PBEsol on HSE06 geometries predicts that zirconium-site ruthenium in baddeleyite (zirconium oxide) (charge -3, spin 1/2, about C1 symmetry, nucleus: O with 1 Ru at 1.98 Å and 2 Zr at 1.98 to 2.08 Å, 1.98 Å from the atom with the most spin) (remark: this charge is never the stable one) has an isotropic ¹⁷O hyperfine coupling a of -0.76 MHz, an axial ¹⁷O hyperfine coupling b (A∥ = a + 2b) of -11.0 MHz, a quadrupole coupling eQVzz/h of ¹⁷O of -2.33 MHz and a net spin on the atom (in its Voronoi cell) of 0.077 electrons.

r²SCAN-D4/SMD//B3LYP-D4 predicts that the NH3-assisted aqueous-phase reaction Ge(GeH3)2(OH)-GeH3 + H2O (Ge–Ge cleavage, Ge cluster model) (extra explicit waters: 3, etchant: 1 M, mechanism: associative) (remark: this method missed its lab check; the change with temperature is unreliable; ωB97M-V's barriers for Ge and SiGe are far above those from measured etch rates) has a log10 of the Eyring rate per bond in s⁻¹ (80 °C, 1 mol/L of etchant) of -2.8.

ωB97M-V//ωB97X-D3(BJ) gives the reaction Pt(CH3)2(CO)2(g) + SiH3N(CH3)2(g) → Pt(N(CH3)2)(CH3)(CO)2(g) + SiH3CH3(g) (ligand exchange) (remark: not checked against measurements) a reaction enthalpy at 298 K of 58.9 kJ/mol, a Gibbs energy of reaction at 100 °C and 1 bar of 69.2 kJ/mol, a Gibbs energy of reaction at 200 °C and 1 bar of 71.8 kJ/mol, a Gibbs energy of reaction at 300 °C and 1 bar of 74.3 kJ/mol and a Gibbs energy of reaction at 400 °C and 1 bar of 76.9 kJ/mol.

r²SCAN+rVV10 predicts that the reaction Si-O + HBr → Si-Br + H-O of one molecule with one Si-O bond in a-SiOCN containing 11 at.% H (Si40O40N18C10H14 cell) (one scissile bond of 1.63 Å selected for a low-lying transition state, with 4 O around the target Si and 2 Si around the leaving O, whose other bond is at 156° to it) (remark: this method missed its lab check on reaction energies; the glass is a bond-switching model) has a free energy of reaction (each gas at 1 bar, 25 °C) of 0.64 eV, a free energy of reaction (each gas at 1 bar, 400 °C) of 1.23 eV and a free energy of reaction (each gas at 1 bar, 900 °C) of 1.98 eV.

DD-r²SCAN gives hafnium-site zinc in tetragonal hafnium orthosilicate [I41/amd, tetragonal] (M_tot = 0 μ_B at q = 0, M_tot = 1 μ_B at q = -1, metastable state at q = -1) (remark: a lower electronic state was found; one charge is never the lowest (negative U); one vibration describes it poorly; such barriers missed their lab check, and real ones can be far lower) a Marcus capture barrier (electron capture at charge 0) of 0.47 eV, a classical capture barrier from the configuration-coordinate curves (hole capture at charge -1) of 0.46 eV and a Marcus capture barrier (hole capture at charge -1) of 0.27 eV.

PW6B95-D3(BJ)//ωB97X-D3(BJ) predicts that the gas-phase reaction RhH(CO)4 + CH3CH2OH → Rh(CH3CH2O)(CO)4 + H2 (remark: the same calculation in ωB97M-V missed its lab check on transition metals' reaction enthalpies) has a reaction enthalpy at 298 K of 95.8 kJ/mol.

DFT (r2SCAN) gives Ti on Ca's site next to a vacancy of Ca in CaF2 [Fm-3m] (in the lowest form on its migration path) (remark: a rival form or path lies close; not checked against measurements) a lowest principal value of the elastic dipole (positive if it expands the crystal) (charge 0) of 0.8 eV, a middle principal value of the elastic dipole (positive if it expands the crystal) (charge 0) of 2.8 eV and a highest principal value of the elastic dipole (positive if it expands the crystal) (charge 0) of 6.6 eV.

rev-vdW-DF2 predicts that CH3CH2I* dissociation to CH2CH2I* and H* on the Mo(110) surface at a Cp precoverage of 2.3 nm⁻² (1.75 nm² of surface per periodic cell) (remark: this method missed its lab check on clean surfaces' barriers; any barrier to entering the layer is left out; the saddle is mainly another motion than the bond's breaking; further bonds break past the saddle) has an energy of the transition state relative to the gas-phase reactant of -1.18 eV.

rev-vdW-DF2 gives subsurface interstitial F under the Si/Ti-terminated TiSi(210) surface (axes b < c < a, the most weakly bound atom of an adsorbed layer of 5.1 F atoms/nm² (5 per cell), with the others left on the surface, most stable site up to 2.15 Å deep) (remark: this method missed its lab check on pure metals) an energy relative to F on the surface of 1.71 eV.

hybrid DFT (HSE06) predicts that interstitial Zn near the interface of amorphous SiO2 on amorphous InGaZnO4 (model 2) (0.7 Å into the amorphous SiO2 from interface 1, bonded to 4 O at charge +2, bonded to 4 O at charge 0, Fermi level at the VBM of amorphous InGaZnO4, against hcp Zn) (remark: one site in one model; includes a wider rearrangement of the stack; not converged with the cell's size; a hybrid's energy for a metal is a doubtful reference; not checked against measurements) has a formation energy (charge +2) of -4.86 eV.

r²SCAN+rVV10//rev-vdW-DF2 gives the reaction SiIOC(CH3)(CHC(CH3)(O))* → SiOC(CH3)(CHC(CH3)(O))* + I* on Sc/Si-terminated ScSi(010) (axes c < a < b) (remark: not checked against measurements) a reaction energy (each species adsorbed separately) of -1.00 eV.

RPBE on r²SCAN+rVV10 geometries gives a shorted capacitor of polar (Pca21) HfO2 (001) between Si-ended MoSi2(001) electrodes (8 cation planes thick, tetragonal MoSi2 strained to fit the film, abrupt single-domain model, polarization counted from cubic fluorite) (remark: not checked against measurements) an out-of-plane electric field in the film (negative if it opposes the polarization) of 5.3 MV/cm.

rev-vdW-DF2 predicts that Cr(acac)3 in the solid state (molecular solid, P21/c, 4 f.u. per primitive cell) (remark: this method missed its lab check on differences between like compounds; melting and decomposition are ignored; this method overstates metal-organics' vapor pressures, on average over tenfold; this functional's sublimation energies depend on the pseudopotentials) has a log10 of the vapor pressure in Pa (100 °C) of 0.4, a log10 of the vapor pressure in Pa (150 °C) of 2.6 and a log10 of the vapor pressure in Pa (200 °C) of 4.4.

ωB97M-V//ωB97X-D3(BJ) gives the gas-phase dissociative electron attachment e⁻ + Zr(SiMe3)(OMe)3 → Zr(OMe)3 + SiMe3⁻ (remark: not checked against measurements) a thermochemical threshold energy at 0 K of 1.65 eV.

hybrid DFT (HSE06) gives a pair made of gallium-site tin and gallium-site lithium in gallium(III) nitride (charge 0, spin 1/2, about C1 symmetry, nucleus: N with 3 Ga at 1.94 to 1.95 Å and 1 Li at 2.34 Å, with the most spin) an isotropic ¹⁴N hyperfine coupling a of 28.5 MHz, an axial ¹⁴N hyperfine coupling b (A∥ = a + 2b) of 36.7 MHz, a quadrupole coupling eQVzz/h of ¹⁴N of 4.41 MHz, a field-gradient asymmetry η of 0.02, a net spin on the atom (in its Voronoi cell) of 0.792 electrons and a net s spin on the atom (in its PAW sphere) of 0.020 electrons.

r²SCAN + transition-state theory predicts that oxygen vacancy in amorphous Ga–Zn–O (Ga:Zn = 1:2) (structure 7, 156 atoms per cell) (remark: a learned potential made the glass; not checked against measurements; corrected for the glass's own relaxation) has a log10 of the diffusivity's Arrhenius prefactor in cm²/s (charge +2, 100 to 400 °C) of -0.8.

rev-vdW-DF2 gives atomic H on the Mo/Si-terminated tetragonal MoSi2(110) surface (H at its most stable site, 1.9 atoms/nm²) a vibrational frequency of H in the fixed host (lowest of three modes) of 235 cm⁻¹, a vibrational frequency of H in the fixed host (middle of three modes) of 325 cm⁻¹ and a vibrational frequency of H in the fixed host (highest of three modes) of 1662 cm⁻¹.

r²SCAN+rVV10 predicts that the band of the Si-O stretch of OH bonded to Hf and Si (one mode per cell) at the reacting site after the step O-H* + Hf(OEt)4 → O-Hf(OEt)3* + EtOH on Q³ α-cristobalite SiO2(101) surface (4.9 SiOH nm⁻²) (cell covering 1.6 square nanometres) (remark: not checked against measurements; the product may have lower forms) has an infrared intensity (per cell, field normal to the surface) of 98 km/mol.

HSE06 on r²SCAN geometries predicts that an extra W atom in borosilicate glass with four B to 15 Si (charge +3, Fermi level at mid-gap, mean over cells' lowest sites) (remark: not checked against measurements; the glass is a bond-switching model) has a solution energy (against a free W atom) of 1.71 eV.

hybrid DFT (HSE06) predicts that Hf_Mo–H_ad defect pair in a free-standing trigonal-prismatic (2H) MoSe2 monolayer (remark: the same atoms are lower as another defect; such sites, shapes and spins missed their lab check) has a distance from the H atom to its nearest neighbour, Se (charge -1) of 1.59 Å and a Bader charge of the H atom (charge -1) of -0.08 e.

HSE06 on r²SCAN geometries predicts that Ta on Si's site at the 30° Shockley partial in Si [Fd-3m] (Burgers vector 1/6⟨112⟩, line along ⟨110⟩, glide plane (111), core structure: glide set, with its core atoms paired along the line, one defect per 15.4 Å of line) (remark: the same calculation in r2SCAN missed its lab check) has a binding energy to the dislocation (positive if they attract, Fermi level at mid-gap, charge +1 at the core and 0 in the bulk) of 1.27 eV, a binding energy to the dislocation (positive if they attract, charge +1) of 1.48 eV and a binding energy to the dislocation (positive if they attract, charge 0) of 1.19 eV.

DFT (r2SCAN) predicts that an O atom (bonded to 3 In and 1 Zn; 3.32 Å from the defect) at interstitial H (charge +1; as a hydroxyl; nearest metals In at 2.6 Å, In at 2.7 Å, In at 2.7 Å, In at 2.8 Å and In at 2.9 Å) in indium zinc oxide (amorphous, 1 In per 1 Zn) (remark: such values missed their lab check; a learned potential made the glass) has a quadrupole coupling C_Q of ¹⁷O of -2.00 MHz and a field-gradient asymmetry η of 0.18.

ωB97M-V//r²SCAN+rVV10 gives ZrCp(NMe2)3 adsorbed on bare β-Ga2O3(010) (coverage 0.73 per nm², intact) (remark: not checked against measurements; the surface is metastable, as it has a lower form; a bond of the surface opens) an adsorption energy (negative if bound) of -5.01 eV.

r²SCAN ΔSCF predicts that a pair made of copper at an interstitial site and oxygen-site carbon in alpha-aluminium oxide [R-3c, rhombohedral] (charge -1, atom: C with 4 Al at 1.86 to 1.95 Å and 1 Cu at 1.89 Å, part of the defect) (remark: such values missed their lab check) has an initial-state part of the C 1s shift (relative to C on Al's site at charge +1) of -12.10 eV.

PBEsol on HSE06 geometries gives a pair made of hafnium-site scandium and hafnium-site scandium in HZO [Pc, monoclinic] (polar orthorhombic phase, Hf and Zr in alternate (001) planes, charge -1, spin 1/2, about C1 symmetry, nucleus: Hf with 7 O at 2.03 to 2.28 Å, 4.67 Å from the atom with the most spin) (remark: this charge is never the stable one) a net spin on the atom (in its Voronoi cell) of 0.001 electrons.

r²SCAN+rVV10 with HSE06 band edges predicts that zinc-site tungsten in tetragonal magnesium zinc selenide (MgZnSe2) [P-4m2, tetragonal] (chemically ordered alloy) (remark: such peaks were too low in GaN) has an emission peak if radiative (electron capture at charge +2) of 1.09 eV.

harmonic transition-state theory on optB88-vdW//rev-vdW-DF2 gives the cleavage of CH3CCHC(CH3)O* into CH3CCHCCH3* and O* on the Al/Cu-terminated (101) surface of θ-phase CuAl2 (remark: the same calculation in rev-vdW-DF2 missed its lab check on barriers; the surface itself rearranges) a log10 of the forward rate constant in s⁻¹ (200 °C) of 8.1, a log10 of the forward rate constant in s⁻¹ (300 °C) of 9.1, a log10 of the forward rate constant in s⁻¹ (400 °C) of 9.9 and a log10 of the backward rate constant in s⁻¹ (300 °C, per site at unit coverages) of -1.8.

DFT (r2SCAN) predicts that an O atom (bonded to 2 In and 2 Zn; 3.48 Å from the defect) at an O vacancy (charge +2; the missing O was bonded to 1 In and 2 Zn; nearest metals Zn at 2.2 Å, In at 2.2 Å, Zn at 2.2 Å, Zn at 2.5 Å and Zn at 2.8 Å) in indium zinc oxide (amorphous, 1 In per 3 Zn) (remark: not checked against measurements; a learned potential made the glass; without the cell's charged background, about 0.2 eV higher per unit of positive charge; with the core hole its sign may differ) has an initial-state O 1s binding-energy shift (relative to its element's mean in the defect-free film) of 0.15 eV and an initial-state O 1s binding-energy shift (relative to the same atom without the defect) of -0.08 eV.

DFT (r2SCAN) gives interstitial F at the Σ11 (113)[1-10] STGB in CaF2-type NiSi2 (most stable interstitial site, solute coverage of 1 atom per 0.72 nm²) (remark: not checked against measurements) a segregation energy from an interstitial site in bulk NiSi2 (negative if bound) of -2.48 eV.

hybrid DFT (HSE06) gives a pair made of oxygen-site nitrogen and tin-site indium in rutile stannic oxide (charge +3, spin 1/2, about C1 symmetry, nucleus: O with 1 N at 1.34 Å and 2 Sn at 2.16 to 2.35 Å, 1.34 Å from the atom with the most spin) a net p spin on the atom (in its PAW sphere) of 0.160 electrons.

CCSD(T)//ωB97X-D3(BJ) predicts that the gas-phase reaction SiCl4 + PH3 → PH2SiCl3 + HCl (remark: the same calculation in ωB97M-V missed its lab check on activation energies) has an activation enthalpy at 298 K (from separated reactants, singlet path) of 185.4 kJ/mol.

G0W0@ωB97X-D3(BJ)//ωB97X-D3(BJ) gives gaseous Co(SiH3)(CO) (name: carbonyl(silyl)cobalt) (remark: not checked against measurements) a binding energy of occupied level 13 (counted from the highest, with levels of like energy grouped) of 16.8 eV, a binding energy of occupied level 14 (counted from the highest, with levels of like energy grouped) of 17.2 eV, a binding energy of occupied level 15 (counted from the highest, with levels of like energy grouped) of 20.2 eV and a binding energy of occupied level 16 (counted from the highest, with levels of like energy grouped) of 36.3 eV.